Computed values

Within TASK on r2SCAN geometries, GaSb (F-43m) with Cd on 1.56% of the Ga sites (2.7×10²⁰ cm⁻³) (periodic array of neutral dopants, at the undoped r2SCAN+rVV10 lattice, no spin-orbit coupling) (remark: not checked against measurements) is found to have an impurity scattering potential for holes (rms matrix element times cell volume) at q = 0.45 Å⁻¹ and 0.22 eV from the valence band edge of 70 eV Å³. γ-InSe (R3m) with Zn on 6.25% of the In sites (1.1×10²¹ cm⁻³) (bulk layered crystal, periodic array of neutral dopants, site beside 3 Se and 1 In (in its layer's lower half, along z), at the undoped r2SCAN+rVV10 lattice, site symmetry 3m, no spin-orbit coupling) was studied in LAK on r2SCAN+rVV10 geometries (remark: not checked against measurements; another form is close in energy, and other methods may prefer it), where its impurity scattering potential for holes (rms matrix element times cell volume) at q = 0.37 Å⁻¹ and 0.61 eV from the valence band edge equals 220 eV Å³. Within HSE06 on r2SCAN geometries, InAlP<sub>2</sub> in the P-4m2 structure with 6.25% substitution of In by Zn (6.8×10²⁰ cm⁻³) (chemically ordered alloy, periodic neutral impurities, r2SCAN lattice of the undoped host, spin-orbit coupling neglected) (remark: not checked against measurements) is found to have an impurity scattering potential for holes (rms matrix element times cell volume) at q = 0.55 Å⁻¹ and 0.19 eV from the valence band edge of 42 eV Å³. heavily zinc-doped GaP (F-43m, 1.5×10²¹ dopant atoms/cm³ on 6.25% of the gallium sites) (neutral dopants in a periodic supercell, undoped r2SCAN lattice parameters, without SOC) was studied in r2SCAN meta-GGA (remark: not checked against measurements), where its impurity scattering potential for holes (rms matrix element times cell volume) at q = 0.81 Å⁻¹ and 0.29 eV from the valence band edge equals 62 eV Å³. Si<sub>3</sub>Ge in the P-4m2 structure with 6.25% substitution of Ge by Be (7.5×10²⁰ cm⁻³) (chemically ordered alloy, periodic neutral impurities, r2SCAN lattice of the undoped host, spin-orbit coupling neglected) was studied in TASK on r2SCAN geometries (remark: not checked against measurements), where its impurity scattering potential for holes (rms matrix element times cell volume) at q = 0.57 Å⁻¹ and 0.32 eV from the valence band edge equals 120 eV Å³. InAlP<sub>2</sub> in the P-4m2 structure with 3.12% substitution of Al by Mg (3.4×10²⁰ cm⁻³) (chemically ordered alloy, periodic neutral impurities, r2SCAN lattice of the undoped host, spin-orbit coupling neglected) was studied in TASK on r2SCAN geometries (remark: not checked against measurements), where its impurity scattering potential for holes (rms matrix element times cell volume) at q = 0.48 Å⁻¹ and 0.17 eV from the valence band edge equals 110 eV Å³. Within TASK on r2SCAN geometries, heavily sodium-doped ZnSe (F-43m, 1.4×10²¹ dopant atoms/cm³ on 6.25% of the zinc sites) (neutral dopants in a periodic supercell, undoped r2SCAN lattice parameters, without SOC) (remark: not checked against measurements) is found to have an impurity scattering potential for holes (rms matrix element times cell volume) at q = 0.78 Å⁻¹ and 0.21 eV from the valence band edge of 52 eV Å³. InAlP<sub>2</sub> (P-4m2) at a substitutional Zn doping level of 1.4×10²¹/cm³ (12.5% of In positions) (chemically ordered alloy, periodic neutral impurities, r2SCAN lattice of the undoped host, spin-orbit coupling neglected) was studied in HSE06 on r2SCAN geometries (remark: not checked against measurements), where its impurity scattering potential for holes (rms matrix element times cell volume) at q = 0.78 Å⁻¹ and 0.21 eV from the valence band edge equals 42 eV Å³. Within LAK on r2SCAN geometries, BAs (F-43m) with Mg on 6.25% of the B sites (2.3×10²¹ cm⁻³) (periodic array of neutral dopants, at the undoped r2SCAN lattice, no spin-orbit coupling) (remark: not checked against measurements) is found to have an impurity scattering potential for holes (rms matrix element times cell volume) at q = 0.93 Å⁻¹ and 0.52 eV from the valence band edge of 160 eV Å³. Within r2SCAN meta-GGA, SiGe (F-43m) with V on 1.56% of the Ge sites (3.7×10²⁰ cm⁻³) (ordered alloy, periodic array of neutral dopants, at the undoped r2SCAN lattice, no spin-orbit coupling) (remark: not checked against measurements) is found to have an impurity scattering potential for holes (rms matrix element times cell volume) at q = 0.49 Å⁻¹ and 0.26 eV from the valence band edge of 45 eV Å³. Within TASK on r2SCAN geometries, Sn-doped GaN (P63mc, 2.78% of N sites substituted, 1.2×10²¹ cm⁻³) (neutral dopants in a periodic supercell, undoped r2SCAN lattice parameters, without SOC) (remark: not checked against measurements) is found to have an impurity scattering potential for holes (rms matrix element times cell volume) at q = 0.61 Å⁻¹ and 0.17 eV from the valence band edge of 62 eV Å³. Within LAK on r2SCAN geometries, Sn-doped GaN (P63mc, 1.39% of N sites substituted, 6.1×10²⁰ cm⁻³) (neutral dopants in a periodic supercell, undoped r2SCAN lattice parameters, without SOC) (remark: not checked against measurements) is found to have an impurity scattering potential for holes (rms matrix element times cell volume) at q = 0.40 Å⁻¹ and 0.08 eV from the valence band edge of 65 eV Å³. Si:Be (Fd-3m, 3.12 at.% substitutional, N_Be = 1.5×10²¹ cm⁻³) (neutral dopants in a periodic supercell, undoped r2SCAN lattice parameters, without SOC) was studied in HSE06 on r2SCAN geometries (remark: not checked against measurements), where its impurity scattering potential for holes (rms matrix element times cell volume) at q = 0.82 Å⁻¹ and 0.32 eV from the valence band edge equals 130 eV Å³.